Computed values

compound & functional & remark & electronic energy change of the reaction, ΔE [eV] & Gibbs free energy change at 200 °C for gaseous reactants and products each at 1 bar [eV] & Gibbs free energy change at 300 °C for gaseous reactants and products each at 1 bar [eV] & Gibbs free energy change at 400 °C for gaseous reactants and products each at 1 bar [eV] \\
\hline
reaction Co(CO)3(NO)(g) + O3(g) → Co(s) + 3 CO2(g) + NO(g) & optB88-vdW//rev-vdW-DF2 & this method missed its lab check, putting depositions too far uphill & -7.04 & -8.06 & -8.27 & -8.48 \\